DFT results

Calculations on tetragonal Ca<sub>6</sub>ScBi<sub>3</sub>N<sub>2</sub> (I4/mmm) (non-spin-polarized) with r2SCAN+rVV10 yield a calculated band gap of 0.1 eV. Calculations on tetragonal Be<sub>6</sub>SiC<sub>4</sub> (P-4m2) with DFT (r2SCAN) yield a magnetic moment of 0.0 μB per atom. With r2SCAN+rVV10, we obtain for monoclinic MgSn<sub>2</sub>Sb<sub>2</sub> (C2) a calculated least direct gap of 0.21 eV. Calculations on monoclinic Co<sub>2</sub>GeTe<sub>5</sub> (P2/m) with PET-MAD, harmonic, on a structure that the potential relaxed and DFT didn't yield a lowest optical phonon at Γ (negative if imaginary) by a learned potential of 34 cm⁻¹, a highest phonon at Γ without the LO shift by a learned potential of 270 cm⁻¹, a lowest phonon among the waves that double the cell (negative if imaginary) by a learned potential of -15 cm⁻¹, a most imaginary phonon (negative, or 0 if there is none) by a learned potential of -15 cm⁻¹ and a top of the phonon spectrum by a learned potential of 270 cm⁻¹. With PBEsol+DMFT at 600 K with a fixed double counting, paramagnetic, we obtain for MnRu3 (Pm-3m) (double counting: fixed, bands: pbesol, kelvin: 600) a paramagnet's gap by DMFT of 0.0 eV, a mass enhancement by DMFT of 2.73, an electronic heat capacity coefficient γ by DMFT, per formula unit of 38.4 mJ/(mol K²), a paramagnet's largest lasting local moment along one axis by DMFT of 1.85 μB and a largest instantaneous local moment along one axis by DMFT of 2.72 μB. Calculations on monoclinic Cu<sub>2</sub>MgSnS<sub>4</sub> (Pm) with r2SCAN+rVV10 yield a shear modulus of 29 GPa and a Young's modulus of 77 GPa. With r2SCAN+U, we obtain for trigonal NiIn<sub>2</sub>GeO<sub>6</sub> (P-3c1) a density of 5.85 g/cm³ and an energy above competing phases of 245 meV/atom. Calculations on hexagonal AlPO<sub>4</sub> (P-6) with DFT (r2SCAN) yield a calculated band gap of 5.0 eV. Experiment gives AlPO4 (phase not stated) an optical gap of 8.1 eV. With DFT (r2SCAN), we obtain for monoclinic HfNi<sub>2</sub>N (P2<sub>1</sub>/c) a density of 11.37 g/cm³, an energy above competing phases of 54 meV/atom, a cohesive energy of 6.03 eV/atom and a states at Fermi level of 0.69 per eV per atom. With DFT (r2SCAN), we obtain for ScSb3S6 (Cmc21) a volume of 25 Å³ per atom. With r2SCAN+DMFT at 600 K with a fixed double counting, paramagnetic, we obtain for orthorhombic LiCa<sub>4</sub>Ni<sub>3</sub>N<sub>4</sub> (Pccm) (double counting: fixed, bands: r2scan, kelvin: 600) a paramagnet's gap by DMFT of 0.0 eV, a paramagnet's largest lasting local moment along one axis by DMFT of 0.44 μB and a largest instantaneous local moment along one axis by DMFT of 1.07 μB. Calculations on Cu3MoO3 (Pmm2) with DFT (r2SCAN) yield a formation energy of -1.1 eV per atom. Calculations on monoclinic Ti<sub>3</sub>SiO<sub>6</sub> (P2<sub>1</sub>/m) with r2SCAN+U yield a density of 4.22 g/cm³ and an energy above competing phases of 26 meV/atom. With DFT (r2SCAN), we obtain for TaVWCrAgAl (P3m1) a magnetic moment of 0.0 μB per atom. With r2SCAN+U, we obtain for triclinic Mn<sub>2</sub>MoO<sub>6</sub> (P-1) a volume of 11 Å³ per atom. With DFT (r2SCAN), we obtain for MnTcO3 (Pnma) a largest atomic moment of 4.08 μB, a magnetisation of 0.00 T and a lead of parallel spins over the best other order of -182 meV per magnetic atom.